{"compound": "trigonal Ba1 O8 S1 Se1 Sr1", "space_group": "P3m1", "method": "HSE06", "calculated direct band gap [eV]": 6.212}
{"compound": "tetragonal Cd1 In2 La1 Zn1", "space_group": "I4mm", "method": "vdW-DF3-opt1", "formation energy [eV atom⁻¹]": -0.38}
{"compound": "rhombohedral Cr1 F6 Ni1", "space_group": "R-3", "method": "HSE06", "volume per atom [Å³ per atom]": 12.3}
{"compound": "tetragonal Ge1 Ni1 Pt1", "space_group": "P4/nmm", "method": "HSE06", "volume per atom [Å³ per atom]": 13.4}
{"compound": "orthorhombic B1 Co1", "space_group": "Cmcm", "method": "RPA@r2SCAN", "formation energy [eV atom⁻¹]": -0.23}
{"compound": "Ta2Zr2VN5", "space_group": "P-6m2", "method": "PET-OMat-S (machine-learned potential)", "single-crystal elastic constant C44 [GPa]": 142.3, "Poisson's ratio (Voigt–Reuss–Hill average)": 0.240, "polycrystalline longitudinal elastic wave velocity v_l [km/s]": 7.146, "polycrystalline transverse sound velocity [km/s]": 4.181, "Debye temperature from elastic constants [K]": 620.2}
{"compound": "MgHgTe2", "space_group": "P-4m2", "system": "-1% biaxial strain in the (001) plane", "method": "vdW-DF3-opt1", "remark": "without LO-TO splitting", "highest optical phonon frequency at Γ [cm⁻¹]": 254}
{"compound": "FrIn2Cl3", "space_group": "I4/mmm", "method": "PBEsol", "mean high-frequency relative permittivity": 4.099, "long-wavelength index of refraction (isotropic average)": 2.025}
{"compound": "tetragonal Co1 Dy1 Si3", "space_group": "I4mm", "system": "using the DyIrSi₃ cell parameters", "method": "HSE06", "calculated bandgap energy [eV]": 0.00}
{"compound": "tetragonal At1 Ca1 F1", "space_group": "P4/nmm", "method": "HSE06+D3", "unit-cell parameter a [Å]": 4.044, "c-axis length [Å]": 9.577, "ρ [g/cm^3]": 5.704, "⟨d_NN⟩ [Å]": 2.706, "average distance from F to its 4 nearest neighbors [Å]": 2.376}
{"compound": "rhombohedral graphite (C)", "space_group": "R-3m", "system": "-1% [11-20] uniaxial strain", "experiment": "unstrained C (phase not stated): density 2250 kg/m³ (293 K, not diamond); unstrained C (rhombohedral graphite, R-3m): a = 2.461, c = 10.072 Å", "method": "r2SCAN+rVV10", "c-axis length [Å]": 10.02, "ρ [g/cm^3]": 2.307, "⟨d_NN⟩ [Å]": 1.409, "shortest bond length from C to its first coordination sphere [Å]": 1.409, "distance from carbon to the furthest atom in its first coordination sphere [Å]": 1.417, "average strain perpendicular to the loading direction [%]": 0.038}
{"compound": "Ag2ZnSnS4", "space_group": "I-42m", "method": "LDA", "volume per atom [Å³ per atom]": 21.9}
{"compound": "rhombohedral ordered Ga₀.₅Al₀.₅N", "space_group": "R-3m", "method": "PET-OMat-S (machine-learned potential)", "lattice thermal conductivity at room temperature, averaged over x, y and z [W/m·K]": 13.69, "in-plane (⊥ c) lattice thermal conductivity at room temperature [W/m·K]": 14.04, "phonon thermal conductivity along the c-axis at room temperature [W/m·K]": 12.97, "direction-averaged lattice contribution to the thermal conductivity at room temperature with every element isotopically pure [W/m·K]": 13.75}
{"compound": "C15 YNi₂", "method": "r2SCAN", "lowest zone-center optical phonon frequency (negative if imaginary) [cm⁻¹]": 128.9}
{"compound": "rhombohedral Be2 Cd2 Hg1 Se5", "space_group": "R3m", "method": "PET-OMat-S+D3(BJ) (machine-learned potential)", "volume per atom [Å³ per atom]": 23.7}
{"compound": "Cs3KLi2P2", "space_group": "Pm", "system": "+3.38% shear strain between [001] and [010]", "method": "PBEsol", "lowest zone-center optical phonon frequency (negative if imaginary) [cm⁻¹]": 39.82}
{"compound": "Ba4Sn2SeS7", "space_group": "P1", "method": "PET-OMat-S (machine-learned potential)", "volume per atom [Å³ per atom]": 31.8}
{"compound": "hexagonal H2 Se1 Te1 Y2", "space_group": "P-6m2", "method": "PBEsol", "Debye temperature from elastic constants [K]": 410.8}
{"compound": "trigonal Ag3 Al6 In1", "space_group": "P-3m1", "method": "optB86b-vdW", "remark": "doubtful", "density of states N(E) averaged over approximately E_F ± 0.2 eV [states/eV per atom]": 0.340}
{"compound": "tetragonal Br5 F1 Hf1 Rb2", "space_group": "I4mm", "method": "r2SCAN+D3(BJ)", "volume per atom [Å³ per atom]": 32.1}
{"compound": "cubic Cu1 Hf1 Ni4", "space_group": "F-43m", "method": "MACE-MPA-0 (machine-learned potential)", "volume per atom [Å³ per atom]": 12.7}
{"compound": "Mg3Zn3S2Se4", "space_group": "Cm", "system": "+2% uniaxial strain along [010]", "method": "PBEsol", "lowest zone-center optical phonon frequency (negative if imaginary) [cm⁻¹]": 51.11}
{"compound": "Cs2BaCaZnSe4", "space_group": "Cm", "system": "+1% biaxial strain in the (010) plane", "method": "LDA", "calculated bandgap energy [eV]": 1.41}
{"compound": "monoclinic Ge1 S2 Se2 Si1", "space_group": "C2", "method": "PBEsol", "ε_s": 9.5}